hexagonal PtCu<sub>5</sub> (P-62m); LDA+SOC; density of states within about 0.2 eV of the Fermi level 0.367 states/eV per atom